{"compound": "CuAl2", "space_group": "I4/mcm", "system": "unsupported (110) film with a thickness of 0.99 nm, made, 9 atomic layers, Al termination on both faces, as-cut d12 = 1.35 Å to the subsurface Al layer, ordered N overlayer on the top face, coverage 4.9 atoms nm⁻², T = 300 K, I ∥ [001], atomic-sphere projection", "method": "DFT-r2SCAN", "fraction of the ballistic conductance carried by the adsorbed N atoms [%]": 6.5, "relative contribution of atomic layer 1 from the top (aluminum) to the ballistic conductance [%]": 7.2, "relative contribution of atomic layer 2 from the top (aluminum) to the ballistic conductance [%]": 1.9, "relative contribution of atomic layer 3 from the top (copper) to the ballistic conductance [%]": 22.7, "relative contribution of atomic layer 4 from the top (aluminum) to the ballistic conductance [%]": 6.1, "relative contribution of atomic layer 5 from the top (aluminum) to the ballistic conductance [%]": 9.5}
{"compound": "CoSi", "space_group": "P213", "system": "free-standing 1.1 nm thick (100) film, 20 atomic layers, both faces Co/Si-terminated and cut 0.87 Å above the next Co/Si layer, with 5.2 F atoms/nm² adsorbed in an ordered layer on the top face, 300 K, current along the more conductive in-plane <100> axis, by projection on atomic spheres", "method": "DFT-r2SCAN", "remark": "magnetic here, unlike the bulk, perhaps spuriously; functionals differ widely on its moments", "relative contribution of atomic layer 12 from the top (cobalt) to the ballistic conductance [%]": 8.2, "relative contribution of atomic layer 13 from the top (cobalt) to the ballistic conductance [%]": 8.8, "relative contribution of atomic layer 14 from the top (silicon) to the ballistic conductance [%]": 0.8, "relative contribution of atomic layer 15 from the top (silicon) to the ballistic conductance [%]": 0.5, "relative contribution of atomic layer 16 from the top (cobalt) to the ballistic conductance [%]": 8.0, "relative contribution of atomic layer 17 from the top (cobalt) to the ballistic conductance [%]": 14.7}
{"compound": "CoSi2", "space_group": "Fm-3m", "system": "unsupported (111) film with a thickness of 1.23 nm, made, 12 atomic layers thick, terminated on each side by Si 0.77 Å above the next Co plane before relaxation, ordered top-side F adsorption at 8.2×10¹⁴ atoms/cm², [10-1] transport at 300 K, resolved by projection onto atom-centered spheres", "method": "DFT-r2SCAN", "relative contribution of atomic layer 6 from the top (silicon) to the ballistic conductance [%]": 2.2, "relative contribution of atomic layer 7 from the top (silicon) to the ballistic conductance [%]": 2.4, "relative contribution of atomic layer 8 from the top (cobalt) to the ballistic conductance [%]": 17.9, "relative contribution of atomic layer 9 from the top (silicon) to the ballistic conductance [%]": 2.8, "relative contribution of atomic layer 10 from the top (silicon) to the ballistic conductance [%]": 2.9, "relative contribution of atomic layer 11 from the top (cobalt) to the ballistic conductance [%]": 27.1}
{"compound": "NbP", "space_group": "I4_1md", "system": "suspended 1.21 nm diameter [100]-oriented nanowire, longitudinal transport at 300 K, one 24-atom Nb12P12 unit per period, from projections onto atom-centered spheres", "method": "DFT-r2SCAN", "remark": "magnetic here, unlike the bulk, perhaps spuriously", "relative contribution of under-coordinated atoms to the ballistic conductance [%]": 68.0}
{"compound": "PtAl", "space_group": "P2_13", "system": "unsupported (100) film with a thickness of 1.46 nm, made, 12-atomic-layer slab, Al/Pt termination on both sides, each cleaved 0.92 Å above the next Al/Pt layer, in-plane current along the more conductive <100> direction at 300 K, from atomic-sphere projections", "method": "DFT-r2SCAN", "fraction of the ballistic conductance carried by layer 7 from the top (Al/Pt) [%]": 6.2, "fraction of the ballistic conductance carried by layer 8 from the top (Al/Pt) [%]": 7.1, "fraction of the ballistic conductance carried by layer 9 from the top (Al/Pt) [%]": 8.3, "fraction of the ballistic conductance carried by layer 10 from the top (Al/Pt) [%]": 8.0, "fraction of the ballistic conductance carried by layer 11 from the top (Al/Pt) [%]": 12.1, "fraction of the ballistic conductance carried by layer 12 from the top (Al/Pt) [%]": 11.8}
{"compound": "Ru", "space_group": "P6_3/mmc", "system": "unsupported (11-20) film with a thickness of 0.41 nm, made, 3 monolayers, 300 K, transport along [0001], projected onto atomic spheres", "method": "DFT-r2SCAN", "remark": "magnetic here, unlike the bulk, perhaps spuriously; functionals differ widely on its moments; very sensitive to the Fermi level", "layer-resolved ballistic conductance fraction (layer 1 from the top) [%]": 26.5, "layer-resolved ballistic conductance fraction (layer 2 from the top) [%]": 46.9}
{"compound": "Cu", "space_group": "Fm-3m", "system": "free-standing 1.24 nm thick (111) film, 6 atomic layers, with 9 O atoms/nm² adsorbed in an ordered layer on the top face, 300 K, current along [10-1], by projection on atomic spheres", "method": "DFT-r2SCAN", "remark": "magnetic here, unlike the bulk, perhaps spuriously; functionals differ widely on its moments", "layer-resolved ballistic conductance fraction (layer 6 from the top) [%]": 16.1}
{"compound": "NiAl", "space_group": "Pm-3m", "system": "unsupported (110) film with a thickness of 1.21 nm, made, slab of 6 atomic layers, ordered Cl adlayer (8.6 atoms/nm²) on the top surface, 300 K, transport along [001], projected onto atomic spheres", "method": "DFT-r2SCAN", "remark": "the adsorbed atoms are so close that they probably repel and overlap", "fraction of the ballistic conductance carried by the adsorbed Cl atoms [%]": 1.7, "fraction of the ballistic conductance carried by layer 1 from the top (Al/Ni) [%]": 13.9, "fraction of the ballistic conductance carried by layer 2 from the top (Al/Ni) [%]": 15.7, "fraction of the ballistic conductance carried by layer 3 from the top (Al/Ni) [%]": 15.8, "fraction of the ballistic conductance carried by layer 4 from the top (Al/Ni) [%]": 16.1, "fraction of the ballistic conductance carried by layer 5 from the top (Al/Ni) [%]": 16.2}
{"compound": "NiSi", "space_group": "Pnma", "system": "free-standing 3.07 nm thick (100) film, 48 atomic layers, both faces Si-terminated and cut 0.87 Å above the next Ni layer, 300 K, current along [010], by projection on atomic spheres", "method": "DFT-r2SCAN", "relative contribution of atomic layer 19 from the top (nickel) to the ballistic conductance [%]": 2.8, "relative contribution of atomic layer 20 from the top (silicon) to the ballistic conductance [%]": 0.7, "relative contribution of atomic layer 21 from the top (silicon) to the ballistic conductance [%]": 0.7, "relative contribution of atomic layer 22 from the top (nickel) to the ballistic conductance [%]": 2.7, "relative contribution of atomic layer 23 from the top (nickel) to the ballistic conductance [%]": 2.7, "relative contribution of atomic layer 24 from the top (silicon) to the ballistic conductance [%]": 0.7}
{"compound": "Ir", "space_group": "Fm-3m", "system": "suspended 0.81 nm diameter [111]-oriented nanowire, 24-atom repeat unit, axial transport at 300 K, atomic-sphere projection", "method": "DFT-r2SCAN", "remark": "magnetic here, unlike the bulk, perhaps spuriously; functionals differ widely on its moments; another spin state competes; the k-mesh may miscount a channel", "relative contribution of under-coordinated atoms to the ballistic conductance [%]": 93.0}
{"compound": "Al", "space_group": "Fm-3m", "system": "suspended 1.28 nm diameter [110]-oriented nanowire, 23-atom repeat unit, axial transport at 300 K, atomic-sphere projection", "method": "DFT-r2SCAN", "relative contribution of under-coordinated atoms to the ballistic conductance [%]": 63.0}
{"compound": "Rh", "space_group": "Fm-3m", "system": "unsupported (111) film with a thickness of 0.66 nm, made, slab of 3 atomic layers, ordered F adlayer (8 atoms/nm²) on the top surface, 300 K, transport along [10-1], projected onto atomic spheres", "method": "DFT-r2SCAN", "fraction of the ballistic conductance carried by the adsorbed F atoms [%]": 1.4, "layer-resolved ballistic conductance fraction (layer 1 from the top) [%]": 34.0, "layer-resolved ballistic conductance fraction (layer 2 from the top) [%]": 33.4, "layer-resolved ballistic conductance fraction (layer 3 from the top) [%]": 31.3}
{"compound": "Mo", "space_group": "Im-3m", "system": "unsupported (111) film with a thickness of 1.37 nm, made, 15 monolayers, 300 K, transport along [10-1], projected onto atomic spheres", "method": "DFT-r2SCAN", "layer-resolved ballistic conductance fraction (layer 1 from the top) [%]": 8.8, "layer-resolved ballistic conductance fraction (layer 2 from the top) [%]": 6.5, "layer-resolved ballistic conductance fraction (layer 3 from the top) [%]": 9.1, "layer-resolved ballistic conductance fraction (layer 4 from the top) [%]": 5.8, "layer-resolved ballistic conductance fraction (layer 5 from the top) [%]": 5.0, "layer-resolved ballistic conductance fraction (layer 6 from the top) [%]": 6.2}
{"compound": "CoAl", "space_group": "Pm-3m", "system": "unsupported (100) film with a thickness of 1.84 nm, made, 13-atomic-layer slab, Al termination on both surfaces, 300 K, current ∥ [010], atomic-sphere projection", "method": "DFT-PBEsol", "relative contribution of atomic layer 7 from the top (aluminum) to the ballistic conductance [%]": 0.5}
{"compound": "MoSi2", "space_group": "I4/mmm", "system": "unsupported (001) film with a thickness of 0.78 nm, made, 6 atomic layers thick, terminated on each side by Si 1.29 Å above the next Mo plane before relaxation, ordered top-side F adsorption at 9.7×10¹⁴ atoms/cm², [010] transport at 300 K, resolved by projection onto atom-centered spheres", "method": "DFT-r2SCAN", "relative contribution of atomic layer 6 from the top (silicon) to the ballistic conductance [%]": 9.2}
{"compound": "RuAl", "space_group": "Pm-3m", "system": "unsupported (110) film with a thickness of 2.95 nm, made, slab of 14 atomic layers, ordered H adlayer (7.9 atoms/nm²) on the top surface, 300 K, transport along [001], projected onto atomic spheres", "method": "DFT-r2SCAN", "remark": "a slightly lower magnetic state may exist", "fraction of the ballistic conductance carried by layer 12 from the top (Al/Ru) [%]": 6.7, "fraction of the ballistic conductance carried by layer 13 from the top (Al/Ru) [%]": 7.1, "fraction of the ballistic conductance carried by layer 14 from the top (Al/Ru) [%]": 8.6}
{"compound": "Ag", "space_group": "Fm-3m", "system": "unsupported (110) film with a thickness of 1.74 nm, made, 12 monolayers, 300 K, transport along [1-10], projected onto atomic spheres", "method": "DFT-r2SCAN", "layer-resolved ballistic conductance fraction (layer 1 from the top) [%]": 8.0, "layer-resolved ballistic conductance fraction (layer 2 from the top) [%]": 8.2, "layer-resolved ballistic conductance fraction (layer 3 from the top) [%]": 8.4, "layer-resolved ballistic conductance fraction (layer 4 from the top) [%]": 8.3, "layer-resolved ballistic conductance fraction (layer 5 from the top) [%]": 8.5, "layer-resolved ballistic conductance fraction (layer 6 from the top) [%]": 8.5}
{"compound": "Os", "space_group": "P63/mmc", "system": "free-standing 3.09 nm thick (10-10) film, 26 atomic layers, both faces Os-terminated and cut 0.79 Å above the next layer, 300 K, current along [1-210], by projection on atomic spheres", "method": "DFT-r2SCAN", "remark": "magnetic here, unlike the bulk, perhaps spuriously; functionals differ widely on its moments", "layer-resolved ballistic conductance fraction (layer 13 from the top) [%]": 3.2}
{"compound": "MoP", "space_group": "P-6m2", "system": "unsupported (0001) film with a thickness of 1.75 nm, made, 11-atomic-layer slab, P termination on both surfaces, 300 K, current ∥ [11-20], atomic-sphere projection", "method": "DFT-r2SCAN", "relative contribution of atomic layer 1 from the top (phosphorus) to the ballistic conductance [%]": 6.4, "relative contribution of atomic layer 2 from the top (molybdenum) to the ballistic conductance [%]": 18.6, "relative contribution of atomic layer 3 from the top (phosphorus) to the ballistic conductance [%]": 1.4, "relative contribution of atomic layer 4 from the top (molybdenum) to the ballistic conductance [%]": 13.9, "relative contribution of atomic layer 5 from the top (phosphorus) to the ballistic conductance [%]": 0.6, "relative contribution of atomic layer 6 from the top (molybdenum) to the ballistic conductance [%]": 18.3}
{"compound": "NiSi2", "space_group": "Fm-3m", "system": "unsupported (111) film with a thickness of 4.97 nm, made, atomic layers: 48, termination: Si on Ni (both surfaces), as-cut outer layer spacing: 0.78 Å, temperature: 300 K, current direction: [10-1], projection: atomic spheres", "method": "DFT-r2SCAN", "relative contribution of atomic layer 19 from the top (silicon) to the ballistic conductance [%]": 1.1, "relative contribution of atomic layer 20 from the top (nickel) to the ballistic conductance [%]": 4.0, "relative contribution of atomic layer 21 from the top (silicon) to the ballistic conductance [%]": 1.1, "relative contribution of atomic layer 22 from the top (silicon) to the ballistic conductance [%]": 1.1, "relative contribution of atomic layer 23 from the top (nickel) to the ballistic conductance [%]": 3.9, "relative contribution of atomic layer 24 from the top (silicon) to the ballistic conductance [%]": 1.1}
{"compound": "WC", "space_group": "P-6m2", "system": "unsupported (0001) film with a thickness of 4.97 nm, made, 35-atomic-layer slab, W termination on both surfaces, 300 K, current ∥ [11-20], atomic-sphere projection", "method": "DFT-r2SCAN", "relative contribution of atomic layer 1 from the top (tungsten) to the ballistic conductance [%]": 10.5, "relative contribution of atomic layer 2 from the top (carbon) to the ballistic conductance [%]": 1.2, "relative contribution of atomic layer 3 from the top (tungsten) to the ballistic conductance [%]": 4.2, "relative contribution of atomic layer 4 from the top (carbon) to the ballistic conductance [%]": 0.6, "relative contribution of atomic layer 5 from the top (tungsten) to the ballistic conductance [%]": 3.7, "relative contribution of atomic layer 6 from the top (carbon) to the ballistic conductance [%]": 0.6}
{"compound": "TaAs", "space_group": "I41md", "system": "free-standing 1.8 nm thick (112) film, 16 atomic layers, unlike faces with the top one Ta-terminated, 300 K, current along [1-10], by projection on atomic spheres", "method": "DFT-r2SCAN", "remark": "magnetic here, unlike the bulk, perhaps spuriously; functionals differ widely on its moments; very sensitive to the Fermi level", "relative contribution of atomic layer 7 from the top (tantalum) to the ballistic conductance [%]": 5.4, "relative contribution of atomic layer 8 from the top (arsenic) to the ballistic conductance [%]": 0.8, "relative contribution of atomic layer 9 from the top (tantalum) to the ballistic conductance [%]": 4.7, "relative contribution of atomic layer 10 from the top (arsenic) to the ballistic conductance [%]": 0.6, "relative contribution of atomic layer 11 from the top (tantalum) to the ballistic conductance [%]": 4.5, "relative contribution of atomic layer 12 from the top (arsenic) to the ballistic conductance [%]": 0.8}
{"compound": "W", "space_group": "Im-3m", "system": "unsupported (110) film with a thickness of 0.67 nm, made, 3 monolayers, 300 K, transport along [1-1-1], projected onto atomic spheres", "method": "DFT-r2SCAN", "layer-resolved ballistic conductance fraction (layer 1 from the top) [%]": 40.1, "layer-resolved ballistic conductance fraction (layer 2 from the top) [%]": 19.9}
{"compound": "Al3Sc", "space_group": "Pm-3m", "system": "unsupported (111) film with a thickness of 1.89 nm, made, 8 monolayers, 300 K, transport along [10-1], projected onto atomic spheres", "method": "DFT-r2SCAN", "fraction of the ballistic conductance carried by layer 1 from the top (Al/Sc) [%]": 15.4, "fraction of the ballistic conductance carried by layer 2 from the top (Al/Sc) [%]": 13.5, "fraction of the ballistic conductance carried by layer 3 from the top (Al/Sc) [%]": 10.2, "fraction of the ballistic conductance carried by layer 4 from the top (Al/Sc) [%]": 10.9}
{"compound": "Pt", "space_group": "Fm-3m", "system": "suspended 0.74 nm diameter [110]-oriented nanowire, 8-atom repeat unit, axial transport at 300 K, atomic-sphere projection", "method": "DFT-PBEsol", "remark": "functionals differ widely on its moments; another spin state competes", "relative contribution of under-coordinated atoms to the ballistic conductance [%]": 84.0}
{"compound": "Co", "space_group": "P6_3/mmc", "system": "suspended 0.87 nm diameter [2-1-10]-oriented nanowire, 14-atom repeat unit, axial transport at 300 K, atomic-sphere projection", "method": "DFT-PBEsol", "relative contribution of under-coordinated atoms to the ballistic conductance [%]": 75.0}
{"compound": "RuSi", "space_group": "Pm-3m", "system": "suspended 0.93 nm diameter [100]-oriented nanowire, longitudinal transport at 300 K, one 16-atom Ru8Si8 unit per period, from projections onto atom-centered spheres", "method": "DFT-r2SCAN", "remark": "magnetic here, unlike the bulk, perhaps spuriously; functionals differ widely on its moments; its moments gain little, and may vanish with more k-points", "relative contribution of under-coordinated atoms to the ballistic conductance [%]": 79.0}
{"compound": "RhAl", "space_group": "Pm-3m", "system": "free-standing 1.05 nm thick (110) film, 5 atomic layers, with 8 O atoms/nm² adsorbed in an ordered layer on the top face, 300 K, current along [001], by projection on atomic spheres", "method": "DFT-r2SCAN", "fraction of the ballistic conductance carried by the adsorbed O atoms [%]": 5.3, "fraction of the ballistic conductance carried by layer 1 from the top (Al/Rh) [%]": 26.3, "fraction of the ballistic conductance carried by layer 2 from the top (Al/Rh) [%]": 18.2, "fraction of the ballistic conductance carried by layer 3 from the top (Al/Rh) [%]": 12.2, "fraction of the ballistic conductance carried by layer 4 from the top (Al/Rh) [%]": 14.2, "fraction of the ballistic conductance carried by layer 5 from the top (Al/Rh) [%]": 23.9}
{"compound": "Mo2N", "space_group": "I4_1/amd", "system": "suspended 0.8 nm diameter [100]-oriented nanowire, longitudinal transport at 300 K, one 18-atom Mo12N6 unit per period, from projections onto atom-centered spheres", "method": "DFT-r2SCAN", "remark": "partly reconstructed from the ideal cut", "relative contribution of under-coordinated atoms to the ballistic conductance [%]": 58.0}
{"compound": "PtSi", "space_group": "Pnma", "system": "suspended 0.86 nm diameter [010]-oriented nanowire, longitudinal transport at 300 K, one 14-atom Pt7Si7 unit per period, from projections onto atom-centered spheres", "method": "DFT-r2SCAN", "remark": "partly reconstructed from the ideal cut", "relative contribution of under-coordinated atoms to the ballistic conductance [%]": 87.0}